Within PBEsol + defect scattering theory, C on Si's site in ZrSi2 (space group Cmcm) (the 4c Si site whose nearest neighbor is Si at 2.39 Å) (remark: not checked against measurements) is found to have an average residual resistivity per at.% over crystal directions, dilute limit of 5.33 μΩ cm per at.%.
Within r2SCAN + defect scattering theory, off-center Cl on Co's site in CoSi (space group P213) (remark: not checked against measurements; only the initial slope, as a whole at.% may add far less; may not be converged with the cell's size) is found to have a dilute-limit defect resistivity per at.% of 2450 μΩ cm per at.%.
Within r2SCAN + defect scattering theory, B incorporated on the Si sublattice in WSi₂ (tungsten silicide) (space group I4/mmm) (remark: not checked against measurements; only the initial slope, as a whole at.% may add far less; may not be converged with the cell's size) is found to have an average residual resistivity per at.% over crystal directions, dilute limit of 8.58 μΩ cm per at.%, an a-axis residual resistivity per atomic percent in the dilute limit of 9.75 μΩ cm per at.% and a Δρ_0,c per at.% in the dilute limit of 6.23 μΩ cm per at.%.
Within LAK + defect scattering theory, W incorporated on the Mo sublattice in Mo₃Al (space group Pm3̄n) (remark: not checked against measurements; spin-orbit coupling would change it) is found to have a dilute-limit defect resistivity per at.% of 0.351 μΩ cm per at.%.